First-principles data

## tetragonal (P42/nmc) ZrO₂ doped with 6.25 at.% Ce (cation basis), in-plane lattice fixed to the polar phase's (111) plane at +2% biaxial strain, most stable orientation of this phase, one Zr₃₀Ce₂O₆₄ special quasirandom structure
GGA-PBEsol results
remark: not checked against measurements; the tetragonal cell is distorted, and is tetragonal only on average
average high-frequency dielectric constant ε_∞: 5.65

## P42/nmc-phase HfO₂ whose cation sites are 9.38% Mg and whose O sites are 4.69% vacant, the vacancies compensating the dopant, 0 GPa, Hf₂₉Mg₃O₆₁ quasirandom supercell, single configuration
HSE results
remark: not checked against measurements; the tetragonal cell is distorted, and is tetragonal only on average; nearer to cubic than to tetragonal
average high-frequency dielectric constant ε_∞: 4.26

## polar orthorhombic (Pca21) HfO2 with La on 3.12% of the cation sites, Sc on 3.12% of the cation sites and compensating vacancies on 1.56% of the O sites, stress-free, one quasi-random Hf30LaScO63 cell
HSE results
remark: not checked against measurements
average high-frequency dielectric constant ε_∞: 4.40

## V,N-codoped polar orthorhombic Hf₀.₅Zr₀.₅O₂ (Pca2₁) with V on 6.25% of cation sites and N on 3.12% of anion sites, 0 GPa, Hf₁₅Zr₁₅V₂O₆₂N₂ quasirandom supercell, single configuration
DFT-LDA results
remark: not checked against measurements
average high-frequency dielectric constant ε_∞: 5.60

## polar orthorhombic (Pca21) ZrO2 with Ta on 6.25% of the cation sites and N on 3.12% of the anion sites, stress-free, one quasi-random Zr30Ta2O62N2 cell
r²SCAN results
remark: not checked against measurements
average high-frequency dielectric constant ε_∞: 5.19

## P42/nmc-phase HfO₂ whose cation sites are 6.25% Gd and whose O sites are 1.56% vacant, the vacancies compensating the dopant, in-plane lattice fixed to the polar phase's (111) plane at +1% biaxial strain, most stable orientation of this phase, one Hf₃₀Gd₂O₆₃ special quasirandom structure
r²SCAN results
remark: not checked against measurements; the tetragonal cell is distorted, and is tetragonal only on average
average high-frequency dielectric constant ε_∞: 4.65

## tetragonal (P42/nmc) HfO₂ co-doped with 3.12 at.% Al and 3.12 at.% V (cation basis), 0 GPa, Hf₃₀AlVO₆₄ quasirandom supercell, single configuration
GGA-PBEsol results
remark: not checked against measurements; the tetragonal cell is distorted, and is tetragonal only on average
average high-frequency dielectric constant ε_∞: 5.20

## Dy-doped polar orthorhombic Hf₀.₅Zr₀.₅O₂ (Pca2₁) with Dy on 12.5% of cation sites and charge-compensating vacancies on 3.12% of O sites, 0 GPa, Hf₁₄Zr₁₄Dy₄O₆₂ quasirandom supercell, single configuration
r²SCAN results
remark: not checked against measurements
average high-frequency dielectric constant ε_∞: 4.72

## tetragonal (P42/nmc) Hf0.5Zr0.5O2 with Ba on 3.12% of the cation sites and compensating vacancies on 1.56% of the O sites, clamped to the polar phase's (001) plane at -1% biaxial strain, in its own lowest orientation, one quasi-random Zr16Hf15BaO63 cell
r²SCAN results
remark: not checked against measurements; the tetragonal cell is distorted, and is tetragonal only on average
average high-frequency dielectric constant ε_∞: 4.87

## tetragonal (P42/nmc) ZrO₂ co-doped with 3.12 at.% Mg and 6.25 at.% Nb (cation basis), 0 GPa, Zr₂₉Nb₂MgO₆₄ quasirandom supercell, single configuration
DFT-LDA results
remark: not checked against measurements
average high-frequency dielectric constant ε_∞: 5.62

## tetragonal (P42/nmc) ZrO2 with La on 6.25% of the cation sites and compensating vacancies on 1.56% of the O sites, clamped to the polar phase's (111) plane at -3% biaxial strain, in its own lowest orientation, one quasi-random Zr30La2O63 cell
r2SCAN+rVV10 results
remark: not checked against measurements; the tetragonal cell is distorted, and is tetragonal only on average
average high-frequency dielectric constant ε_∞: 4.88

## P42/nmc-phase ZrO₂ (tetragonal), 0% biaxial strain relative to the polar phase's (111) plane, lowest-energy orientation for this phase
r2SCAN+rVV10 results
remark: not checked against measurements
average high-frequency dielectric constant ε_∞: 5.10

## monoclinic (P21/c) ZrO2 with Gd on 6.25% of the cation sites and compensating vacancies on 1.56% of the O sites, stress-free, one quasi-random Zr30Gd2O63 cell
DFT-LDA results
remark: not checked against measurements
average high-frequency dielectric constant ε_∞: 5.20

## monoclinic (P21/c) HfO₂ where Gd and Ge occupy 12.5% and 6.25% of the cation sites and compensating vacancies occupy 3.12% of the O sites, 0 GPa, Hf₂₆Gd₄Ge₂O₆₂ quasirandom supercell, single configuration
DFT-LDA results
remark: not checked against measurements; a more distorted form of the stress-free monoclinic phase is lower
average high-frequency dielectric constant ε_∞: 4.82

## tetragonal (P42/nmc) HfO₂ co-doped with 6.25 at.% Al and 6.25 at.% Ta (cation basis), 0 GPa, Hf₂₈Al₂Ta₂O₆₄ quasirandom supercell, single configuration
GGA-PBEsol results
remark: not checked against measurements; the tetragonal cell is distorted, and is tetragonal only on average
average high-frequency dielectric constant ε_∞: 5.01

## nickel-doped HfO₂, monoclinic P21/c polymorph, 9.38% cation-site substitution, 4.69% of O sites vacant as compensation, 0 GPa, Hf₂₉Ni₃O₆₁ quasirandom supercell, single configuration
r²SCAN results
remark: not checked against measurements; an electronic state is unsure
average high-frequency dielectric constant ε_∞: 4.49